{"compound": "bare (-111) surface of monoclinic ZrO2", "system": "surface Zr atom (bonded to 6 O, and to S of the adsorbate; 1.1 Å below the adsorbate-free surface's top heavy atom) beside intact adsorbed MeSH, coverage 0.75 × 10¹⁴ cm⁻²", "method": "HSE06 ΔSCF on r2SCAN+rVV10 geometries", "remark": "its lab check passed, but had no case like this; at best metastable, as a reacted form is lower; less sure for a transition metal in a compound", "ΔE_B(Zr 3d5/2) relative to the substrate line [eV]": 0.09}